LuRhO3 (Pnma)
functional: DFT (r2SCAN)
density ρ: 9.73 g cm⁻³
E_compound − E_competing phases: -34 meV/atom
cohesive energy Ec: 6.03 eV per atom

NaDyCl4 (P-1)
functional: r2SCAN+rVV10
density ρ: 3.73 g cm⁻³
E_compound − E_competing phases: 0 meV/atom

Tm2AlS (Cmcm)
functional: hybrid DFT (HSE06)
density ρ: 7.57 g cm⁻³
E_compound − E_competing phases: 10 meV/atom

YAuO2 (P63/mmc)
functional: DFT (r2SCAN)
density ρ: 8.00 g cm⁻³
E_compound − E_competing phases: 59 meV/atom
cohesive energy Ec: 5.75 eV per atom

SnO(SeO4) (C2/c)
functional: r2SCAN+rVV10
density ρ: 4.68 g cm⁻³
E_compound − E_competing phases: 81 meV/atom
cohesive energy Ec: 3.99 eV per atom

CsAgZrTe3 (Cmc21)
functional: r2SCAN+rVV10
density ρ: 5.92 g cm⁻³
E_compound − E_competing phases: 25 meV/atom
cohesive energy Ec: 3.86 eV per atom

Mg2ZnGa3 (Cmcm)
functional: DFT (r2SCAN)
density ρ: 5.00 g cm⁻³
E_compound − E_competing phases: 81 meV/atom
cohesive energy Ec: 2.31 eV per atom
DOS at EF: 0.30 per eV per atom

Mg2RuH6 (Fm-3m)
functional: r2SCAN+rVV10
density ρ: 3.62 g cm⁻³
E_compound − E_competing phases: -103 meV/atom
cohesive energy Ec: 3.11 eV per atom

cubic PbTiO3 (Pm-3m)
functional: DFT (r2SCAN)
density ρ: 8.26 g cm⁻³
E_compound − E_competing phases: 30 meV/atom
cohesive energy Ec: 5.72 eV per atom
measured: PbTiO3 (tetragonal, P4mm): density = 7.94 g/cm³ (calculated from crystal structure)

Zr2Ir3In2 (R-3m)
functional: DFT (r2SCAN)
density ρ: 12.28 g cm⁻³
E_compound − E_competing phases: 0 meV/atom
cohesive energy Ec: 6.09 eV per atom
DOS at EF: 0.27 per eV per atom

W2Ir2PtB5 (Imm2)
functional: DFT (r2SCAN)
density ρ: 15.44 g cm⁻³
E_compound − E_competing phases: 17 meV/atom
cohesive energy Ec: 7.03 eV per atom
DOS at EF: 0.33 per eV per atom

Zr2RuGa3 (P63/mmc)
functional: DFT (r2SCAN)
density ρ: 8.17 g cm⁻³
E_compound − E_competing phases: 26 meV/atom
cohesive energy Ec: 5.02 eV per atom
DOS at EF: 0.53 per eV per atom

K2NiF4-type Sr2RuO4
functional: DFT (r2SCAN)
density ρ: 5.89 g cm⁻³
E_compound − E_competing phases: -15 meV/atom
DOS at EF: 0.22 per eV per atom
measured: density = 5.911 g/cm³ (K2NiF4 type)

SrPtSn3 (I4mm)
functional: DFT (r2SCAN)
density ρ: 8.07 g cm⁻³
E_compound − E_competing phases: -3 meV/atom
cohesive energy Ec: 4.10 eV per atom
DOS at EF: 0.33 per eV per atom

Li2HfWO6 (R3)
functional: DFT (r2SCAN)
density ρ: 7.39 g cm⁻³
E_compound − E_competing phases: 41 meV/atom
cohesive energy Ec: 6.25 eV per atom

Bi2In2S5 (P-3m1)
functional: r2SCAN+rVV10
density ρ: 6.13 g cm⁻³
E_compound − E_competing phases: 127 meV/atom
cohesive energy Ec: 3.34 eV per atom
DOS at EF: 0.13 per eV per atom

Ga2GeSe (I-42d)
functional: r2SCAN+rVV10
density ρ: 5.15 g cm⁻³
E_compound − E_competing phases: -2 meV/atom
cohesive energy Ec: 3.54 eV per atom

orthorhombic MnCoSi
functional: DFT (r2SCAN)
density ρ: 6.55 g cm⁻³
E_compound − E_competing phases: -11 meV/atom
cohesive energy Ec: 4.67 eV per atom
DOS at EF: 0.21 per eV per atom

Y3Ni6Al2 (Im-3m)
functional: DFT (r2SCAN)
density ρ: 6.38 g cm⁻³
E_compound − E_competing phases: -14 meV/atom
cohesive energy Ec: 4.84 eV per atom
DOS at EF: 0.55 per eV per atom

Hf5Si3N (P63/mcm)
functional: DFT (r2SCAN)
density ρ: 11.30 g cm⁻³
E_compound − E_competing phases: -15 meV/atom
cohesive energy Ec: 6.72 eV per atom
DOS at EF: 0.30 per eV per atom

Cd6SnO8 (Fm-3m)
functional: DFT (r2SCAN)
density ρ: 7.44 g cm⁻³
E_compound − E_competing phases: 15 meV/atom
cohesive energy Ec: 3.54 eV per atom

Mo4BeC2 (Cmcm)
functional: DFT (r2SCAN)
density ρ: 8.44 g cm⁻³
E_compound − E_competing phases: 72 meV/atom
cohesive energy Ec: 6.04 eV per atom
DOS at EF: 0.48 per eV per atom

Sc2InO (P63/mmc)
functional: DFT (r2SCAN)
density ρ: 5.47 g cm⁻³
E_compound − E_competing phases: 93 meV/atom
cohesive energy Ec: 5.15 eV per atom
DOS at EF: 0.26 per eV per atom

Bi4Te5S (Cm)
functional: r2SCAN+rVV10
density ρ: 7.41 g cm⁻³
E_compound − E_competing phases: 30 meV/atom
cohesive energy Ec: 2.83 eV per atom